PBEsol predicts that ordered Cd3BeSe2.5Te1.5 (P3m1) has an elastic stiffness c44 of 13.49 GPa, a ν_H of 0.364, an aggregate compressional wave velocity V_P of 3.534 km/s, a v_t (polycrystal) of 1.636 km/s and a Debye temperature from elastic constants of 182.1 K.
PET-OMat-S (machine-learned potential) gives HfLiZn (P-6m2) an elastic stiffness c44 of 26.59 GPa, a ν_H of 0.258, an aggregate compressional wave velocity V_P of 3.819 km/s, a v_t (polycrystal) of 2.180 km/s and a Debye temperature from elastic constants of 280.5 K.
PET-MAD-S 1.6 (machine-learned potential) predicts that Ga3AlBAs5 (R3m) has an elastic stiffness c44 of 44.38 GPa, a ν_H of 0.231, an empirical-model Hv of 7.250 GPa, an aggregate compressional wave velocity V_P of 5.279 km/s, a v_t (polycrystal) of 3.121 km/s and a Debye temperature from elastic constants of 373.5 K.
MACE-MPA-0 (machine-learned potential) predicts that CoNiCu2 (I-4m2) has an elastic stiffness c44 of 105.6 GPa, a ν_H of 0.304, an aggregate compressional wave velocity V_P of 5.474 km/s, a v_t (polycrystal) of 2.907 km/s and a Debye temperature from elastic constants of 429.4 K.
PET-OMat-S (machine-learned potential) gives Nb2VC3 (P4/mmm) an elastic stiffness c44 of 141.7 GPa, a ν_H of 0.253, an aggregate compressional wave velocity V_P of 8.556 km/s, a v_t (polycrystal) of 4.923 km/s and a Debye temperature from elastic constants of 737.6 K.
PET-OMat-S (machine-learned potential) gives NaBe4P3 (R-3m) an elastic stiffness c44 of 34.06 GPa, a ν_H of 0.217, an aggregate compressional wave velocity V_P of 7.841 km/s, a v_t (polycrystal) of 4.713 km/s and a Debye temperature from elastic constants of 637.5 K.
SevenNet-0+D3(BJ) (machine-learned potential) gives ordered In0.2Ga0.8P0.6As0.4 (R3m) an elastic stiffness c44 of 21.98 GPa, a ν_H of 0.338, an empirical-model Hv of 3.857 GPa, an aggregate compressional wave velocity V_P of 4.671 km/s, a v_t (polycrystal) of 2.312 km/s and a Debye temperature from elastic constants of 275.3 K.
MACE-MPA-0 (machine-learned potential) predicts that LaCu2Al3 (P6/mmm) has an elastic stiffness c44 of 60.88 GPa, a ν_H of 0.258, an aggregate compressional wave velocity V_P of 5.311 km/s, a v_t (polycrystal) of 3.031 km/s and a Debye temperature from elastic constants of 383.5 K.
PBEsol gives Ag2ZnGeTe4 (I-4) an elastic stiffness c44 of 23.50 GPa, a ν_H of 0.343, an aggregate compressional wave velocity V_P of 3.451 km/s, a v_t (polycrystal) of 1.688 km/s and a Debye temperature from elastic constants of 182.5 K.
PBEsol+D3(BJ) predicts that CuGa2AsS2 (I-4m2) has an elastic stiffness c44 of 47.86 GPa, a ν_H of 0.316, an aggregate compressional wave velocity V_P of 5.288 km/s, a v_t (polycrystal) of 2.741 km/s and a Debye temperature from elastic constants of 339.4 K.
PET-OMat-S (machine-learned potential) predicts that ordered Mg0.8Zn0.2Se0.4Te0.6 (R3m) has an elastic stiffness c44 of 11.70 GPa, a ν_H of 0.337, an aggregate compressional wave velocity V_P of 3.843 km/s, a v_t (polycrystal) of 1.907 km/s and a Debye temperature from elastic constants of 203.6 K.
PET-OMat-S (machine-learned potential) predicts that LaRhGe (P4/nmm) has an elastic stiffness c44 of 23.22 GPa, a ν_H of 0.276, an aggregate compressional wave velocity V_P of 3.812 km/s, a v_t (polycrystal) of 2.121 km/s and a Debye temperature from elastic constants of 250.7 K.